{"formula": "rearranged form of fluorinated α-Al2O3(1-102), with terminal F and bridging F, after adsorbing 3.3 HF per nm²", "case": "surface area of 1.22 nm² per cell", "xc": "r²SCAN+rVV10", "remark": "a rebuilt layer, which a real surface needn't reach; from a provisional projection", "mean ICOHP per H–O bond, added H with 1 O neighbours [eV]": -9.21, "⟨ICOBI⟩(H–O), added H, CN_O = 1": 0.73}
{"formula": "a rearranged form of fluorinated hexagonal La2O3(0001), with F, after adsorbing 1.7 HF per nm²", "case": "1.20 nm² cell", "xc": "r²SCAN+rVV10", "remark": "a rebuilt layer, which a real surface needn't reach; from a provisional projection", "mean ICOHP per H–O bond, added H with 1 O neighbours [eV]": -9.38, "⟨ICOBI⟩(H–O), added H, CN_O = 1": 0.81}
{"formula": "initially clean SrO-terminated tetragonal SrTiO3(001) slab with 9.9 HBr per square nanometre adsorbed", "case": "surface area of 1.21 nm² per cell", "xc": "r²SCAN+rVV10", "remark": "a lower structure may exist; a rebuilt layer, which a real surface needn't reach; from a provisional projection", "mean ICOHP per H–O bond, added H with 1 O neighbours [eV]": -9.38, "⟨ICOBI⟩(H–O), added H, CN_O = 1": 0.77}